Calculated properties

formula; space group; case; method; remark; result
(100) NaAlGe surface; P4/nmm, tetragonal; t_film = 4.2 Å; RPBE; -; CBM depth below vacuum 2.95 eV
ordered Ge0.25Si0.75O2; C2/m, monoclinic; point defect V_Si[0] (site 2 of 2), simulation box of 36 atoms; GGA-PBEsol; doubtful: the moment doesn't fit the electron count, so bands are partly filled on this k-mesh; "net μ_spin per cell 3.165 μ_B; largest local magnetic moment (spin contribution) 0.316 μ_B"